LaAgTi$_{2}$O$_{6}$ in Fm$\bar{3}$m, cubic was studied in r2SCAN, averaged at 300 K, where its direction-averaged hole mass equals 2.21 m₀.